First-principles data

Cu7Mn11O24 (P1, No. 1) | r2SCAN | atomic volume: 10.2 Å^3/atom
B4Co4N3Y3 (I4/mmm, No. 139) | r2SCAN | formation energy from the elements: -0.99 eV atom⁻¹
N3Y4 (R-3m, No. 166) | r2SCAN+rVV10 | atomic volume: 17.2 Å^3/atom
BaLu2O4 (Pnma, No. 62) | r2SCAN | calculated energy band gap: 3.56 eV